Simulation summary

Task: estimate the HSE06 result for a neutral tin-on-antimony antisite in a sheet of Bi1 Sb1 Sn1 Te4 (28-atom cell, chemical potentials of the pure elements) (remark: doubtful: it includes the strain energy of another functional's geometry).
Answer: formation energy 0.01 eV

Q: What does PBEsol give for a neutral platinum monovacancy in Cu5 Pt3 (R$\bar{3}$m) (32-atom supercell, Cu-rich conditions)?
A: The formation energy is 1.68 eV.

Task: estimate the PET-OMAD-S (machine-learned potential) result for a neutral tantalum monovacancy in Si2 Ta1 Zr3 (Fmm2) (36-atom cell, chemical potentials of the pure elements).
Answer: formation energy 2.97 eV

Q: What does r2SCAN give for a neutral chlorine monovacancy (site 5 of 5) in At1 Cl5 La2 (Pm) (32-atom cell, chemical potentials of the pure elements)?
A: The formation energy is 4.24 eV.

Task: estimate the r²SCAN+SOC result for a neutral carbon monovacancy (next to 3 Ti and 3 Zr) in C5 Ti2 W1 Zr2 (R3m) (40-atom cell, chemical potentials of the pure elements) (remark: doubtful: it includes the strain energy of another functional's geometry).
Answer: formation energy 1.44 eV

Q: What does MACE-MPA-0 (machine-learned potential) give for a neutral nitrogen monovacancy (next to 1 Hf and 5 Zr) in Hf1 Mo1 N6 Zr4 (Pm) (24-atom cell, chemical potentials of the pure elements)?
A: The formation energy is 2.85 eV.

Q: What does r2SCAN give for a neutral hafnium monovacancy (site 3 of 4) in Hf4 S7 Se3 Sn1 (P3m1) (45-atom cell, chemical potentials of the pure elements) (remark: doubtful: it includes the strain energy of another functional's geometry)?
A: The formation energy is 7.76 eV.

Task: estimate the MACE-MPA-0 (machine-learned potential) result for a neutral iron-on-platinum antisite in Fe1 Pt1 Sb2 Zr2 (I$\bar{4}$2d) (24-atom cell, chemical potentials of the pure elements).
Answer: formation energy 1.55 eV

Task: estimate the r2SCAN result for a neutral native cadmium interstitial in Cd3 Hg2 S8 Zn3 (P3m1) (48-atom cell, chemical potentials of the pure elements).
Answer: formation energy 1.20 eV

Q: What does r2SCAN give for a neutral zirconium monovacancy (site 3 of 4) in C1 Ga4 N3 Zr8 (P$\bar{3}$m1) (48-atom cell, chemical potentials of the pure elements)?
A: The formation energy is 3.55 eV.

Task: estimate the r2SCAN result for a neutral bismuth monovacancy (3-fold site) in Au3 Bi5 Sb1 (P31m) (27-atom cell, chemical potentials of the pure elements) (remark: doubtful: it includes the strain energy of another functional's geometry).
Answer: formation energy -0.07 eV

Task: estimate the r²SCAN+D4 result for a neutral gold monovacancy in Ag1 Au1 Mg2 (P4/mmm) (32-atom cell, chemical potentials of the pure elements) (remark: doubtful: it includes the strain energy of another functional's geometry).
Answer: formation energy 1.48 eV

Task: estimate the HSE06 result for a neutral germanium-on-gallium antisite (site 3 of 3) in Ga4 Ge3 Sr2 Zn1 (P$\bar{4}$m2) (30-atom cell, chemical potentials of the pure elements) (remark: doubtful: it includes the strain energy of another functional's geometry).
Answer: formation energy 0.38 eV

Q: What does r2SCAN give for a neutral O vacancy (site 2 of 3) in Ba3Rh2O7 (I4/mmm) (24-atom cell, from the pure elements)?
A: The formation energy is 3.07 eV.

Q: What does HSE06 give for a neutral rubidium monovacancy (site 2 of 2) in Po3 Rb2 (Cc) (30-atom supercell, Rb-rich conditions) (remark: doubtful: it includes the strain energy of another functional's geometry)?
A: The formation energy is 2.60 eV.

Q: What does PBEsol give for neutral interstitial nitrogen in C2 Si1 Ta1 Ti2 (P$\bar{3}$m1) (48-atom cell, chemical potentials of the pure elements)?
A: The formation energy is -1.03 eV.

Q: What does PET-OMat-S (machine-learned potential) give for a neutral tantalum monovacancy in Nb1 Ru6 Ta2 Ti3 (I4/mmm) (24-atom cell, chemical potentials of the pure elements)?
A: The formation energy is 1.79 eV.

Q: What does PBEsol give for a neutral gallium monovacancy (6-fold site) in Ga3 In3 S8 (Imm2) (28-atom cell, chemical potentials of the pure elements)?
A: The formation energy is 0.15 eV.

Task: estimate the SevenNet-0 (machine-learned potential) result for a neutral native oxygen interstitial in Al1 In3 O8 Zn2 (R$\bar{3}$m) (28-atom cell, chemical potentials of the pure elements).
Answer: formation energy 1.61 eV

Task: estimate the SevenNet-0 (machine-learned potential) result for a neutral barium monovacancy (site 2 of 2) in Ba1 Pd1 Te1 (P$\bar{6}$m2) (36-atom cell, chemical potentials of the pure elements).
Answer: formation energy 3.00 eV

Task: estimate the LDA result for a neutral Ge vacancy (site 2 of 4) in CoNi7Ge4 (Pm) (24-atom cell, from the pure elements) (remark: doubtful: it includes the strain energy of another functional's geometry).
Answer: formation energy 2.64 eV

Task: estimate the r2SCAN result for a neutral tungsten monovacancy (site 2 of 2) in Co12 Nb1 Ta1 W2 (Pmm2) (32-atom cell, chemical potentials of the pure elements).
Answer: formation energy 3.02 eV

Q: What does MACE-MPA-0+D3(BJ) (machine-learned potential) give for a neutral selenium monovacancy in Cl1 Sb1 Se1 (P2$_1$/m) (24-atom cell, chemical potentials of the pure elements)?
A: The formation energy is 1.44 eV.

Task: estimate the SevenNet-0+D3(BJ) (machine-learned potential) result for a neutral K vacancy in CsKO2 (C2/c) (32-atom cell, from the pure elements) (remark: doubtful: the cell's symmetry or starting geometry may have kept it from a lower structure).
Answer: formation energy 1.51 eV